Al7AsSb6 (space group I-4m2) by PET-OMAD-S (machine-learned potential) => cell volume per atom 28.2 Å^3/atom
C4H9NO4Se (space group Pc) by rVV10 => cell volume per atom 9.8 Å^3/atom
Ni4AgCu (space group Amm2) by vdW-DF-C09 (remark: doubtful: it includes the strain energy of another functional's geometry) => formation energy 0.20 eV atom⁻¹
A15 V3Ga (space group Pm-3n), no spin by GGA-PBEsol => lattice parameter a 4.724 angstrom, theoretical density 7.010 g/cm^3, average nearest-neighbor distance ⟨dNN⟩ 2.432 angstrom; vs experimental value: V3Ga (A15, Pm-3n): a = 4.819 Å; V3Ga (Pm-3n): density = 6.64 g/cm³ (x-ray lattice parameters)
CaTiIrAl (space group F-43m) by N12 => incompressibility 126 GPa
CsRbNiI5 (space group Imm2) by HSE => maximum local spin moment 1.216 μ_B
BiAlO3 (space group R3m) by vdW-DF3-opt2 => harmonic average of the effective mass of holes over crystal directions 1.418 m₀
CdZn2O3 (space group P3m1), +0.75% (10-10) biaxial strain by MACE-MPA-0 (machine-learned potential) => energy relative to the unstrained structure 0.773 meV/atom, avg. in-plane stress (+ = tension) 1.198 GPa
V2WCr2 (space group R-3m) by r²SCAN+rVV10 => cell volume per atom 12.9 Å^3/atom
CaLa2RhO6 (space group R-3), -2.25% equibiaxial strain in (0001), other strain components zero by r²SCAN (remark: doubtful) => energy relative to the unstrained structure 15.01 meV/atom
NbW3S2Se6 (space group P-6m2) by r²SCAN+D3(BJ) => electronic density of states near the Fermi level (within about 0.4 eV) 0.191 states/eV per atom
CaAuBi (space group P63mc) by optB86b-vdW => calculated Eg 0.00 eV